Calculated properties

[DFT (r2SCAN)] Si2VMo2N5 (R3m, #160), +0.75% axial strain in the [0001] direction: density of states within about 0.2 eV of the Fermi energy = 0.394 states/eV per atom
[DFT (PBEsol)] ordered Na0.5Li0.5NbO3 (R3, #146): softest optical mode frequency at q = 0 (negative if unstable) = 125.8 1/cm, mean electronic dielectric constant ε∞ = 5.365, polarization-averaged long-wavelength refractive index = 2.316, extraordinary minus ordinary refractive index = -0.058
[DFT (PBE)] PbSrHf2O6 (Pmm2, #25): formation energy per atom = -2.90 eV atom⁻¹
[rev-vdW-DF2] SnWS2Se2 (P3m1, #156): formation energy per atom = -0.34 eV atom⁻¹
[DFT (PBE)] gray As: softest optical mode frequency at q = 0 (negative if unstable) = 180.4 1/cm
[DFT (r2SCAN)] ordered Sn0.25Ge0.25Si0.5O2 (C2, #5): reciprocal of the direction-averaged inverse hole effective mass = 3.403 m_0
[DFT-LDA] MoAg (Cmmm, #65), (001) plane strained biaxially by -0.8%: density of states within about 0.2 eV of the Fermi energy = 0.641 states/eV per atom, average Fermi velocity = 5.835 10⁵ m/s, strain energy Es = 2.615 meV/atom, mean in-plane normal stress in the tension-positive convention = -3.348 GPa
[PET-OMat-S (machine-learned potential)] Sc3CoBC3 (Cm), -0.75% uniaxial strain along [100]: strain energy Es = 0.562 meV/atom, uniaxial stress (tension positive) = -2.023 GPa
[GW (G0W0@PBE)] ordered In0.5Al0.5S0.75Se0.25 (Pm, #6), (010) plane strained biaxially by +1.5%: calculated minimum vertical band gap = 2.717 eV
[DFT (PBEsol)] Cd2MgTe3 (I-4m2, #119) (remark: doubtful): total (electronic + ionic) dielectric constant = 10.3
[DFT (PBEsol)] BaPbTi2O6 (P4/mmm, #123), (001) plane strained biaxially by -1.5%: unit-cell edge length a = 3.892 Å, c = 7.983 Å, volumetric mass density = 7.364 g/cm³, average nearest-neighbor distance = 2.117 Å, minimum first-shell coordination distance d_min of Ti = 1.946 Å, distance from Ti to its farthest first-shell neighbor = 2.023 Å
[DFT (PBE)] Li3V3S5Se (Cm, #8), (001) plane strained biaxially by -1.5%: density of states within about 0.4 eV of the Fermi energy = 0.438 states/eV per atom
[DFT (PBE)] FePtAs (P-62m, #189), (0001) plane strained biaxially by -2.4%: strain component in the direction normal to (0001) = 4.365 %
[DFT (PBE)] AuCuSn2 (P-3m1, #164), (0001) plane strained biaxially by +0.8%: density of states within about 0.2 eV of the Fermi energy = 0.343 states/eV per atom, average Fermi velocity = 10.98 10⁵ m/s, strain energy Es = 1.099 meV/atom, mean in-plane normal stress in the tension-positive convention = 1.064 GPa
[DFT (PBEsol)] Hg2In (I4/mmm, #139): volume per atom = 24.2 Å³/atom
[DFT (PBEsol)] ordered Zr0.5Ti0.5N (P4/mmm, #123), -1% axial strain in the [001] direction: volume per atom = 10.6 Å³/atom